Simulation summary

optB88-vdW gives the point defect Vac_Si⁰ (site 3 of 5) in ordered Sn0.375Si0.625 [R3m, rhombohedral] (32-atom supercell, Si-rich conditions) (remark: doubtful: it includes the strain energy of another functional's geometry) an E_f of 2.11 eV.
GGA-PBEsol predicts that the (11-20) surface of MoP [P-6m2] (8.0 Å film) has an average nearest-neighbor distance of 2.398 Å, a distance between the top and bottom atomic planes of the slab of 6.654 Å and a separation of the closest pair of atoms of 2.366 Å.
PET-OMat-S+D3(BJ) (machine-learned potential) predicts that the point defect Y_Hf (site 4 of 5) in ordered HfS1.2Se0.8 [P3m1, trigonal] (1 out of 15) has a substitutional energy of 0.28 eV.
HSE06@PBE gives the (010) surface of MgSnO2 [P21/m] (7.1 Å film) a calculated VBM–CBM gap of 2.74 eV.
GGA-PBEsol gives the point defect Si_Ge in LaAl2Ge2 [P-3m1, trigonal] (1 out of 12) a mean density of states in a window of roughly ±0.4 eV centred on EF of 0.358 states/eV per atom.
r2SCAN+D3(BJ) predicts that a neutral Te-on-Se antisite (site 3 of 3) in Mo4S3Se3Te2 [Pm] (24-atom cell, from the pure elements) has an E_f of 0.72 eV.
GGA-PBEsol gives InGa3As3Sb [Cm] a lowest zone-centre optic mode frequency (negative when imaginary) of 45.39 1/cm.
HSE gives a 2D slab of Bi6TeS5Se3 an electron affinity of 4.95 eV.